We ran r2SCAN on the (100) facet of Cu6Ca2Li4As4S13 [I-42m, no. 121] and found that its surface energy γ is 0.4 J/m2.
We ran r2SCAN on the (001) facet of W35C37 [Amm2, no. 38] and found that its surface energy γ is 3.4 J/m2.